{"formula": "reaction between surface-bound AlI and H that leaves Al and HI adsorbed on the (111) plane of copper", "xc": "RPBE//rev-vdW-DF2", "remark": "this method puts whole depositions too far uphill", "reaction energy with each species adsorbed separately [eV]": 2.14}
{"formula": "reaction Mo(N(CH3)2)2* + O* → Mo(CH3NCH2)(N(CH3)2)* + OH* on Mo(110)", "xc": "optB88-vdW//rev-vdW-DF2", "remark": "this method puts whole depositions too far uphill", "reaction energy with each species adsorbed separately [eV]": 0.48}